DFT results

LC-ωPBE run on orthorhombic I, geometry: r2SCAN-rVV10 finished: calculated min. direct gap = 6.74 eV; vs observed: band gap = 1.3 eV
BEEF-vdW run on Rb2CuVS4 (Fddd) finished: calculated band gap = 1.27 eV